Calculated properties

compound & space group & functional & bulk modulus [GPa] \\
\hline
Li3AgAu2At6 & P31m & PBEsol & 21 \\
tetragonal Ti3Mo2Rh & P4/mmm, no. 123 & HSE06 & 199 \\
trigonal BTeF & P3m1, no. 156 & PET-MAD-S 1.6+D3(BJ) (machine-learned potential) & 33 \\
tetragonal CaY2AlO & P4/mmm, no. 123 & HSE06 & 78 \\
cubic BaSrOsH6 & F-43m, no. 216 & LDA & 53 \\
tetragonal Na2HgSiTe4 & I-42m, no. 121 & MACE-MPA-0 (machine-learned potential) & 22 \\
rhombohedral YSc5AlN7 & R3m, no. 160 & MACE-MPA-0 (machine-learned potential) & 191 \\
rhombohedral InPbTe & R-3m, no. 166 & rVV10 & 24 \\